Q: What does DFT (PBEsol) give for the (110) surface of CaAu2Cd (space group Fm-3m) (4.9 Å film)?
A: The surface energy is 0.68 J/m2.

Task: estimate the DFT (PBE) result for a (1 1 0)-oriented surface of Nb (niobium metal) (space group No. 229) (6.9 Å thick film) (remark: doubtful: it includes the strain energy of another functional's geometry).
Answer: surface energy 2.03 J/m2
Experimentally, Nb (Im-3m) has a mean surface energy of 2.1 J/m² (high temperature, printed temperature unit doubtful).

Q: What does PET-OMAD-S (machine-learned potential) give for a (11-20)-oriented surface of Ge3C (space group No. 156) (7.1 Å thick film)?
A: The surface energy is 0.55 J/m2.

Q: What does DFT (PBEsol) give for the (111) surface of vacancy-ordered double perovskite Rb2SnBr6 (space group Fm-3m) (18.4 Å film)?
A: The surface energy is 0.06 J/m2.

Q: What does DFT (PBEsol) give for a (1 1 1)-oriented surface of γ′-trinickel aluminide (4.1 Å thick film)?
A: The surface energy is 2.22 J/m2.

Task: estimate the r2SCAN+D4 result for a (1 1 0)-oriented surface of Mg3ZnO4 (space group No. 123) (4.2 Å thick film).
Answer: surface energy 1.14 J/m2

Q: What does DFT-LDA give for the (10-10) surface of η-MgZn2 (space group P63/mmc) (8.9 Å film) (remark: doubtful: it includes the strain energy of another functional's geometry)?
A: The surface energy is 1.36 J/m2.

Task: estimate the DFT (PBE) result for a (1 0 0)-oriented surface of VTiO4 (space group No. 65) (13.0 Å thick film).
Answer: surface energy 0.19 J/m2

Task: estimate the DFT (PBE) result for a (0 0 1)-oriented surface of MoPt2 (space group No. 71) (16.5 Å thick film) (remark: doubtful: it includes the strain energy of another functional's geometry).
Answer: surface energy 2.24 J/m2

Task: estimate the PET-MAD-S 1.6 (machine-learned potential) result for a (1 1 1)-oriented surface of LuIn3 (space group No. 221) (5.2 Å thick film).
Answer: surface energy 0.84 J/m2

Q: What does PET-OMAD-S (machine-learned potential) give for a (0 1 0)-oriented surface of In2GaAl2P5 (space group No. 8) (8.0 Å thick film)?
A: The surface energy is 0.83 J/m2.

Task: estimate the PET-OMat-S (machine-learned potential) result for a (11-20)-oriented surface of InGaSe3 (space group No. 161) (13.6 Å thick film).
Answer: surface energy -0.23 J/m2

Task: estimate the PET-OMAD-S (machine-learned potential) result for the (11-20) surface of IrCu (space group P-6m2) (8.0 Å film).
Answer: surface energy 2.48 J/m2

Task: estimate the SevenNet-l3i5 (machine-learned potential) result for the (010) surface of PbHfS3 (space group Pnma) (3.8 Å film).
Answer: surface energy 0.25 J/m2

Q: What does PET-MAD-S 1.6 (machine-learned potential) give for a (0001)-oriented surface of ZrTi3 (space group No. 194) (9.4 Å thick film)?
A: The surface energy is 2.08 J/m2.

Task: estimate the MACE-MPA-0 (machine-learned potential) result for the (001) surface of CrSi (space group P213) (9.1 Å film).
Answer: surface energy 2.08 J/m2

Task: estimate the MEAM (force field) result for the (11-20) surface of SiC (space group R-3m) (4.6 Å film).
Answer: surface energy 3.40 J/m2
Experiment gives SiC (phase not stated) a mean surface energy of 2.8 J/m² (ceramic).

Q: What does PBE+D3(BJ) give for a (0 1 0)-oriented surface of Ba2AlSb (space group No. 38) (7.9 Å thick film) (remark: doubtful: it includes the strain energy of another functional's geometry)?
A: The surface energy is 0.77 J/m2.

Task: estimate the r2SCAN meta-GGA result for a (11-20)-oriented surface of NiAs-type platinum monobismuthide (8.7 Å thick film) (remark: doubtful: it includes the strain energy of another functional's geometry).
Answer: surface energy 0.68 J/m2

Task: estimate the DFT (PBEsol) result for a (0 1 0)-oriented surface of In4P3As (space group No. 8) (4.2 Å thick film).
Answer: surface energy 0.51 J/m2

Task: estimate the DFT (PBEsol) result for the (11-20) surface of RuPt (space group P-6m2) (5.5 Å film).
Answer: surface energy 2.79 J/m2

Q: What does MACE-MPA-0 (machine-learned potential) give for a (0001)-oriented surface of alpha-quartz silicon dioxide (9.1 Å thick film)?
A: The surface energy is 2.20 J/m2.
As measured, SiO2 (quartz, P3121) has a mean surface energy of 0.78 J/m² (powder).

Task: estimate the DFT (PBE) result for a (10-10)-oriented surface of wurtzite aluminium nitride (space group No. 186) (8.1 Å thick film).
Answer: surface energy 2.09 J/m2

Task: estimate the r2SCAN meta-GGA result for a (1 1 0)-oriented surface of Fe2CoNiB2 (space group No. 42) (3.6 Å thick film) (remark: doubtful: it includes the strain energy of another functional's geometry).
Answer: surface energy 2.45 J/m2

Task: estimate the DFT-LDA result for the (11-20) surface of MgZnO2 (space group P3m1) (9.8 Å film) (remark: doubtful: it includes the strain energy of another functional's geometry).
Answer: surface energy 1.43 J/m2

Q: What does MACE-MPA-0 (machine-learned potential) give for the (010) surface of NbVO5 (space group Cm) (7.4 Å film)?
A: The surface energy is 0.42 J/m2.

Q: What does PET-OMAD-S (machine-learned potential) give for a (0 0 1)-oriented surface of GeSiN2O (space group No. 4) (9.6 Å thick film)?
A: The surface energy is 1.56 J/m2.

Q: What does DFT (PBE) give for the (100) surface of K4OI2 (space group I4/mmm) (10.7 Å film)?
A: The surface energy is 0.17 J/m2.

Q: What does PBE+D3(BJ) give for a (11-20)-oriented surface of AsP (space group No. 160) (9.1 Å thick film) (remark: doubtful: it includes the strain energy of another functional's geometry)?
A: The surface energy is 0.88 J/m2.

Q: What does DFT-LDA give for the (11-20) surface of PbSnSb2 (space group P-6m2) (5.1 Å film)?
A: The surface energy is 0.39 J/m2.

Q: What does r2SCAN meta-GGA give for a (11-20)-oriented surface of CdZnO2 (space group No. 156) (10.1 Å thick film)?
A: The surface energy is 0.80 J/m2.

Task: estimate the PET-OMat-S (machine-learned potential) result for the (110) surface of B2 AuMg (space group Pm-3m) (13.8 Å film).
Answer: surface energy 0.80 J/m2